PBE+D4 predicts that KH3F4 in R-3c has an electron effective mass of 0.61 m_0.
PBEsol+SOC predicts that ordered Hg0.25Cd0.75S0.75Se0.25 in P3m1, No. 156 (remark: doubtful: the gap is so narrow that the bands may be inverted) has an electron effective mass of 0.05 m_0.
LDA gives beta-cuprous mercuric iodide in I-42m, No. 121 (-1.2% equibiaxial strain in (100)) an electron effective mass of 0.16 m_0.
LDA gives ordered Mg0.5Zn0.5Se in R3m, No. 160 an electron effective mass of 0.12 m_0.
GGA-PBEsol predicts that hexagonal InGaO3 in P63/mmc (+1.5% uniaxial strain along [0001]) has an electron effective mass of 0.19 m_0.
GGA-PBE gives O6 Pb1 Sn2 Sr1 in I-42m, No. 121 an electron effective mass of 0.42 m_0.
optB88-vdW predicts that ordered Al0.25Ga0.75BNP in P-6m2, No. 187 (remark: doubtful: the gap is so narrow that the bands may be inverted) has an electron effective mass of 0.11 m_0.
r²SCAN+SOC predicts that C6 Ge1 Si5 in P3m1, No. 156 has an electron effective mass of 0.45 m_0.
r²SCAN predicts that LaZnPO in P4/nmm has an electron effective mass of 0.26 m_0.
GGA-PBEsol predicts that ilmenite-type ZnSnO3 in R-3 has an electron effective mass of 0.19 m_0.
GGA-PBEsol predicts that ordered Mg0.25Cd0.25Zn0.5O in P3m1, No. 156 has an electron effective mass of 0.14 m_0.
GGA-PBEsol gives half-Heusler TiCoAs in F-43m an electron effective mass of 2.75 m_0.
GFN1-xTB (tight binding) predicts that a sheet of Mo2SeS3 has an electron effective mass of 0.55 m_0.
GGA-PBEsol gives Ge1 O6 Si2 in C2, No. 5 (-3% equibiaxial strain in (001)) an electron effective mass of 0.51 m_0.
PBE+U gives delafossite ScCuO2 in R-3m, No. 166 (under +2.25% shear between [11-20] and [1-100]) (remark: doubtful) an electron effective mass of 0.67 m_0.
PBE+D3(BJ) gives ordered Hf0.5Zr0.5SnS4 in Pm, No. 6 (-1% equibiaxial strain in (001)) an electron effective mass of 0.70 m_0.
GGA-PBEsol gives GaAlN2 in P3m1 (on the lattice of InAlN2) an electron effective mass of 0.16 m_0.
GGA-PBEsol predicts that Ba3 In2 O6 in I4/mmm, No. 139 ((100) biaxial strain, ε∥ = -2.4%, ε⊥ = 0) has an electron effective mass of 0.33 m_0.
r²SCAN gives Ag1 Cs2 S4 Ta1 in Fddd, No. 70 (remark: doubtful) an electron effective mass of 3.35 m_0.
GGA-PBE gives In1 Li1 Te4 Zn2 in I-42m, No. 121 (at 0.5 GPa) an electron effective mass of 0.13 m_0.
r²SCAN predicts that Li8 O6 Ti1 in R-3, No. 148 (remark: doubtful) has an electron effective mass of 4.22 m_0.
LDA+SOC gives ordered GaP0.5As0.5 in Pmn21, No. 31 (+1% equibiaxial strain in (001)) an electron effective mass of 0.05 m_0.
GGA-PBE gives S5 Ta2 in Pbam, No. 55 an electron effective mass of 0.39 m_0.
GGA-PBEsol gives ordered Mg0.5Cd0.5SnO3 in R3, No. 146 (-1% uniaxial deformation along [1-100]) an electron effective mass of 0.23 m_0.
GGA-PBEsol gives O10 Sn3 Ti2 in Cmmm, No. 65 an electron effective mass of 0.73 m_0.
GGA-PBEsol gives Ge1 O3 Sn1 in C2/c, No. 15 an electron effective mass of 0.38 m_0.
r²SCAN gives Al1 La1 O6 Pb1 Ti1 in P42/mmc, No. 131 ((001) biaxial strain, ε∥ = -3%, ε⊥ = 0) (remark: doubtful) an electron effective mass of 1.32 m_0.
GGA-PBE gives a two-dimensional structure of MgCl2 (anhydrous magnesium chloride) an electron effective mass of 0.41 m_0.
GGA-PBE predicts that a two-dimensional structure of ordered Cd0.5Zn0.5Cl2 (isotropic in-plane strain of +1.2%) has an electron effective mass of 0.45 m_0.
PW91 gives Ba2SrTi3O9 in Cmmm an electron effective mass of 0.58 m_0.
GGA-PBEsol gives wurtzite boron nitride (-1.2% uniaxial deformation along [1-100]) an electron effective mass of 0.41 m_0.
GGA-PBEsol gives a two-dimensional structure of O4 Sn3 Zn1 (isotropic in-plane strain of +3%) an electron effective mass of 0.55 m_0.